When a neutral Sn atom on Si's site in clean Si(001)-2x1 with its in-plane lattice constant changed by +3.0% (2.51 nm² cell) is calculated with RPBE//r2SCAN+rVV10 (remark: r2SCAN+rVV10 missed its lab check), the E_seg, 9th → 6th layer (negative if favorable) is -0.04 eV.
We ran RPBE//r2SCAN+rVV10 on a neutral Sn atom on C's site in H/diamond(001)-(2×1) (1.01 nm² cell) (remark: r2SCAN+rVV10 missed its lab check; includes a rearrangement of the surface) and found that its E_seg, 9th → 6th layer (negative if favorable) is -0.09 eV.